When the reaction O-[C4H12NSi]* + HfI4 → O-HfI3* + [C4H12NSi]I at a full inhibitor layer of bis(dimethylamino)dimethylsilane (bound by SiMe2(NMe2)2 + H* → SiC4H12N* + C2H7N; 1.7 per nm²) on amorphous HfO2 with 6.7×10¹⁴ OH/cm² (surface cell area 1.19 nm², p = 10 Pa) is calculated with transition-state theory on r2SCAN+rVV10 (remark: not checked against measurements; an unconfirmed saddle; one patch of a glass that a learned potential made; with estimated vibrations), the log10 of the pre-exponential factor for the reaction from the adsorbed state in s⁻¹ at 250 °C is 11.4 and the base-10 logarithm of the unimolecular rate constant from the adsorbed state in s⁻¹ at 250 °C is -6.5.

We ran PBEsol ΔSCF on r2SCAN+rVV10 geometries on a Si atom (bonded to 2 H and N, and to O of the surface) of intact adsorbed SiH3(NiPr2) on clean a-InGaZnO4 slab (surface coverage 0.86 nm⁻²) (remark: not checked against measurements; one small patch, and a learned potential made the glass; partly dissociated, with a bond stretched by over 18%; at best metastable, as a reacted form is lower; a bond of the surface opens) and found that its chemical shift of the silicon 2p3/2 binding energy relative to silicon bound to 3 H and N in SiH3(NiPr2) vapour is 0.73 eV.

We ran optB88-vdW//r2SCAN+rVV10 on the reaction [C4H10O2Si]H* + MoCl5 → [C4H10O2Si]MoCl4* + HCl at a full inhibitor layer of butyltrihydroxysilane (bound by Si(nBu)(OH)3 + H* → SiC4H11O2* + H2O; 2.8 per nm²), less one molecule per cell, on amorphous SiO2 with 4.1×10¹⁴ OH/cm² (in-plane cell area 1.45 nm²) (remark: not checked against measurements; one patch of a glass that a learned potential made; the separated products may be too high; the slab has a lower form) and found that its energy of the separated products relative to the separated reactants is -0.46 eV.

We ran r2SCAN + Landauer transport on P at the (10-12)[1-210] symmetric tilt grain boundary in hcp Ru (substituting for Ru, 2.92 solute atoms per nm²) (remark: this method missed its lab check on pure metals' clean boundaries; may not be converged) and found that its solute contribution to the specific grain boundary resistance is 0.006 fΩ m², its specific resistance is 0.550 fΩ m², its mean electron reflectivity is 48.9 % and its Landauer conductance per unit area is 0.8887 ×10¹⁵ S/m².